Ag2 S3 Sc2 Se5 Ti2 [No. 8] / DFT (r2SCAN) / crystal density 4.718 g/cm3 / avg. NN distance r_NN 2.519 angstrom / lattice parameter a 13.25 angstrom / length of lattice vector b 7.448 angstrom / length of lattice vector c 7.837 angstrom / cell angle beta (conventional cell) 125.7 deg
Lu1 O8 Sc1 V2 [No. 82] / hybrid DFT (HSE06) / crystal density 5.686 g/cm3 / avg. NN distance r_NN 1.806 angstrom / lattice parameter a 4.917 angstrom / length of lattice vector c 10.87 angstrom / Sc–neighbour distance averaged over the 8 closest atoms 2.259 angstrom / Lu–neighbour distance averaged over the 8 closest atoms 2.317 angstrom
Ni6 Ta2 V1 Zn3 [No. 65] / DFT (r2SCAN) / crystal density 10.72 g/cm3 / avg. NN distance r_NN 2.518 angstrom / lattice parameter a 3.782 angstrom / length of lattice vector b 11.36 angstrom / length of lattice vector c 6.934 angstrom / V–neighbour distance averaged over the 12 closest atoms 2.625 angstrom
Be3 Se1 Te3 Zn1 [No. 25] / DFT (PBEsol) / crystal density 5.208 g/cm3 / avg. NN distance r_NN 2.377 angstrom / lattice parameter a 3.963 angstrom / length of lattice vector b 7.987 angstrom / length of lattice vector c 5.581 angstrom / Be–neighbour distance averaged over the 4 closest atoms 2.391 angstrom
Hf1 S4 Zr1 [No. 10] / HSE06+D3 / crystal density 4.691 g/cm3 / avg. NN distance r_NN 2.537 angstrom / Hf–neighbour distance averaged over the 6 closest atoms 2.535 angstrom / Zr–neighbour distance averaged over the 6 closest atoms 2.554 angstrom
Ba5 S4 Te1 [No. 71] / hybrid DFT (HSE06) / crystal density 4.474 g/cm3 / avg. NN distance r_NN 3.201 angstrom / lattice parameter a 4.598 angstrom / length of lattice vector b 6.580 angstrom / length of lattice vector c 23.12 angstrom / S–neighbour distance averaged over the 6 closest atoms 3.244 angstrom
nickel oxide [No. 139] / r2SCAN+rVV10 / crystal density 6.807 g/cm3 / avg. NN distance r_NN 2.088 angstrom / Ni–neighbour distance averaged over the 3 closest atoms 2.088 angstrom [measured: NiO (Fm-3m): density = 6.67 g/cm³ (slightly nickel-deficient)]
silver antimony sulfide [No. 62] / hybrid DFT (HSE06) / crystal density 5.090 g/cm3 / avg. NN distance r_NN 2.489 angstrom / lattice parameter a 6.294 angstrom / length of lattice vector b 3.883 angstrom / length of lattice vector c 15.68 angstrom / Ag–neighbour distance averaged over the 4 closest atoms 2.586 angstrom [measured: AgSbS2 (phase not stated): density = 5.2 g/cm³]
Mg2Cd4SSe5 [P1] / DFT (r2SCAN) / crystal density 4.681 g/cm3 / avg. NN distance r_NN 2.550 angstrom / lattice parameter a 6.949 angstrom / length of lattice vector b 7.378 angstrom / length of lattice vector c 7.388 angstrom / Cd–neighbour distance averaged over the 4 closest atoms 2.640 angstrom
Al12 Ba1 Pt2 Sr1 [No. 139] / DFT (r2SCAN) / crystal density 4.807 g/cm3 / avg. NN distance r_NN 2.687 angstrom / lattice parameter a 6.171 angstrom / length of lattice vector c 17.03 angstrom / Ba–neighbour distance averaged over the 16 closest atoms 3.485 angstrom / Sr–neighbour distance averaged over the 16 closest atoms 3.483 angstrom
Bi2 O6 Sb1 Zr6 [No. 69] / DFT (r2SCAN) / crystal density 8.119 g/cm3 / avg. NN distance r_NN 2.381 angstrom / lattice parameter a 5.302 angstrom / length of lattice vector b 11.48 angstrom / length of lattice vector c 15.90 angstrom / Bi–neighbour distance averaged over the 22 closest atoms 3.445 angstrom
Co8 Nb1 Ta3 [No. 44] / DFT (PBEsol) / crystal density 12.55 g/cm3 / avg. NN distance r_NN 2.471 angstrom / lattice parameter a 4.699 angstrom / length of lattice vector b 15.32 angstrom / length of lattice vector c 8.139 angstrom / Ta–neighbour distance averaged over the 16 closest atoms 2.783 angstrom
As1 Bi1 P1 Sn4 [No. 11] / DFT (PBEsol) / crystal density 7.269 g/cm3 / avg. NN distance r_NN 2.827 angstrom / lattice parameter a 7.075 angstrom / length of lattice vector b 4.109 angstrom / length of lattice vector c 12.64 angstrom / cell angle beta (conventional cell) 100.9 deg
Ge2 Ti3 Zr1 [No. 42] / DFT (r2SCAN) / crystal density 6.124 g/cm3 / avg. NN distance r_NN 2.663 angstrom / lattice parameter a 5.174 angstrom / length of lattice vector b 9.045 angstrom / length of lattice vector c 8.809 angstrom / Zr–neighbour distance averaged over the 15 closest atoms 3.091 angstrom
Ag4 Ca4 Cl1 I3 Te4 [No. 8] / r2SCAN+D3(BJ) / crystal density 5.029 g/cm3 / avg. NN distance r_NN 2.922 angstrom / lattice parameter a 28.71 angstrom / length of lattice vector b 4.503 angstrom / length of lattice vector c 7.792 angstrom / cell angle beta (conventional cell) 95.43 deg
Co1 Cu4 Pt2 [No. 1] / DFT (PBEsol) / crystal density 13.41 g/cm3 / avg. NN distance r_NN 2.527 angstrom / lattice parameter a 4.476 angstrom / length of lattice vector b 4.503 angstrom / length of lattice vector c 4.537 angstrom / Pt–neighbour distance averaged over the 12 closest atoms 2.613 angstrom